First-principles data

With r²SCAN, we obtain for orthorhombic PtMn2 in Immm a maximum on-site magnetic moment of 3.93 μB, a J_s of 0.00 T, a modulus of the electron spin polarization P(E_F) of 0.00 % and an E(lowest non-FM order) − E(FM) of -316 meV per magnetic atom.

With r²SCAN+rVV10, we obtain for Co2Zn3 in I4/mmm a maximum on-site magnetic moment of 1.56 μB, a J_s of 0.56 T, a modulus of the electron spin polarization P(E_F) of 5 % and an E(lowest non-FM order) − E(FM) of 11 meV per magnetic atom.